Within DD-PBE0 on HSE06 geometries, the complex formed by Mg at the Al position and Zn at the Al position in 2H-AlN (charge -1, spin 1/2, about Cs symmetry, nucleus: N with 2 Al at 1.86 Å, 1 Mg at 2.05 Å and 1 Zn at 2.11 Å, with the most spin) is found to have an a_iso(¹⁴N) of 15.1 MHz, a ¹⁴N anisotropic hyperfine constant b (A∥ = a + 2b) of 30.4 MHz, a ¹⁴N nuclear quadrupole coupling constant of 5.77 MHz and a ∫(ρ↑ − ρ↓) dV over the atom's Voronoi cell of 0.641 electrons.